Calculated properties

PBEsol + Boltzmann transport with a constant mean free path run on LuRhSn (P-62m), r2SCAN structure (remark: not checked against measurements) finished: three-axis average of the transverse orbital MR at a field-mean free path product of 100 T nm = 1.3 %, three-axis average of the transverse orbital MR at a field-mean free path product of 1000 T nm = 30 %, orbital LMR at B × MFP = 100 T nm (mean of three axes) = 0.52 %, orbital LMR at B × MFP = 1000 T nm (mean of three axes) = 10 %
r2SCAN-D4//ωB97X-D3(BJ) run on the gas-phase dissociative electron attachment e⁻ + ZnMe2(NCMe) → ZnMe(NCMe) + CH3⁻, NCMe: acetonitrile (remark: not checked against measurements) finished: reaction threshold energy from thermochemistry at 0 K = 2.89 eV
r²SCAN run on Cl-for-O substitution in a monoclinic ZrO2(010) stack with TiN(001) electrodes on both sides, 2.3 Å from the electrode's outer plane at interface 1, at a site bonded to 1 Ti + 2 Zr, 9.2×10¹³ per cm² (remark: one site in one model; includes another atom's leaving its site) finished: Bader electron transfer from the defect to the electrode = 0.39, nearest-neighbour distance of the Cl atom (Cl–Zr) = 2.53 angstrom, net Bader charge of the Cl atom = -0.73 e
binary-encounter-Bethe (BEB) theory on Hartree-Fock orbitals with an ωB97M-V threshold run on gaseous In(allyl)3, name: tris(allyl)indium (remark: not checked against measurements) finished: peak electron-impact total ionization cross section (TICS) = 26.8 Å², energy of the electron-impact ionisation cross-section maximum = 72 eV
LDA run on wurtzite GaN doped with Zn on 6.25% of cation sites and charge-compensated by vacancies on 2.08% of the N sites, stress-free, one quasi-random Ga45Zn3N47 cell, single domain (remark: the same calculation in r2SCAN+rVV10 missed its lab check) finished: piezoelectric strain coefficient d33 = 3.0 pm/V, piezoelectric strain coefficient d31 = -1.6 pm/V, piezoelectric strain coefficient d15 = -3.7 pm/V, effective d33,f of a film clamped by its substrate, along c = 2.24 pm/V
r2SCAN+rVV10//rev-vdW-DF2 run on reaction 3 Mo(CO)6(g) + SiH4(g) → Mo3Si(s) + 18 CO(g) + 2 H2(g) (remark: this method missed its lab check, putting depositions too far uphill) finished: E_elec(products) − E_elec(reactants) = 14.23 eV, free energy change of the reaction at 200 °C, 1 bar of each gas = 2.46 eV, free energy change of the reaction at 300 °C, 1 bar of each gas = 0.23 eV, free energy change of the reaction at 400 °C, 1 bar of each gas = -1.98 eV
a collision-limit estimate on ωB97M-V//PBE0-D3(BJ) run on gas-phase reaction Ti(MeCp)H3 → Ti(MeCp)H2 + H (remark: not checked against measurements) finished: log10(k∞,max/s⁻¹) at 200 °C = -7.9, log10(k∞,max/s⁻¹) at 300 °C = -3.4, log10(k∞,max/s⁻¹) at 400 °C = -0.3
scalar-relativistic r2SCAN run on isolated neutral Fe–Cu atom pair, lowest electronic state found, spin-unrestricted finished: N_α − N_β at R = 0.7 Å = 3, N_α − N_β at R = 0.8 Å = 3, N_α − N_β at R = 0.9 Å = 3, N_α − N_β at R = 1 Å = 3, N_α − N_β at R = 1.1 Å = 3, N_α − N_β at R = 1.2 Å = 3
RPBE at r2SCAN's lattice run on β-Si3N4, native N interstitial (N_{i}), charge +1, C1 symmetry (remark: the structure may be metastable in r2SCAN) finished: nitrogen–nitrogen bond distance in the defect centre = 1.269 angstrom
RPBE run on O vacancy close to the Ge(001)/Al2O3 interface, 0.4 Å into the amorphous Al2O3 from interface 1, the upper (001) face of Ge against Al2O3, total charge 0, reaction: among the atoms of the O vacancy + H2, a step that breaks Ge-H, Ge-H and Al-O and forms Ge-H, Ge-H, Ge-O, O-Al, Al-O and Al-H (remark: one path at one site in one model; a more direct path may be much lower; not checked against measurements) finished: energy at the top of the minimum-energy path relative to the unreacted neutral site and isolated H2 = 1.91 eV
r2SCAN + T-matrix and Boltzmann transport run on diamond cubic Si, W interstitial (W_{i}), neutral, 1e20 defects/cm³ (remark: this method missed its lab check) finished: lattice thermal conductivity at 300 K with defect scattering from force-constant changes only (defect mass neglected) = 102 W/(m K)
ωB97M-V/C-PCM//B3LYP-D4 run on the aqueous reaction H3PO4 + [Si(OH)3(OB(OH)3)]⁻ → Si(OH)3(OP(O)(OH)2) + [B(OH)4]⁻, undissociated molecules at 1 mol/L in pure water, no explicit solvent (remark: checked against only a few measurements) finished: free energy of reaction ΔG_r (T = 25 °C) = 25.3 kJ mol⁻¹